According to r2SCAN, CdHgInO14Ta3Tl2 [No. 15] has an ion-clamped dielectric constant (r²SCAN) of 5.65. At the r2SCAN level, Cd2GeN4Sn [No. 31] shows an ion-clamped dielectric constant (r²SCAN) of 8.03. At the r2SCAN level, GeSc2Se4 [No. 166] shows an ion-clamped dielectric constant (r²SCAN) of 10.22. According to r2SCAN, MgSnI4 [P2/m] has an ion-clamped dielectric constant (r²SCAN) of 4.79. According to r2SCAN, ordered AlSb0.75As0.25 [No. 215] has an ion-clamped dielectric constant (r²SCAN) of 9.79. According to r2SCAN, tetragonal AISe has an ion-clamped dielectric constant (r²SCAN) of 8.45. When it is measured, the electronic permittivity is 7.2 (chalcopyrite). According to r2SCAN, icosahedral boron arsenide (B6As) has an ion-clamped dielectric constant (r²SCAN) of 7.41. According to r2SCAN, Mo4Nb7O32Re [No. 1] has an ion-clamped dielectric constant (r²SCAN) of 6.25. According to r2SCAN, CsNaGeSi5As6 [P21/m] has an ion-clamped dielectric constant (r²SCAN) of 7.14. At the r2SCAN level, LiMg7N8Sr3Y [No. 156] shows an ion-clamped dielectric constant (r²SCAN) of 5.49. According to r2SCAN, InNa5O4 [No. 59] has an ion-clamped dielectric constant (r²SCAN) of 2.92. According to r2SCAN, KCuU2V2O12 [Pc] has an ion-clamped dielectric constant (r²SCAN) of 4.41.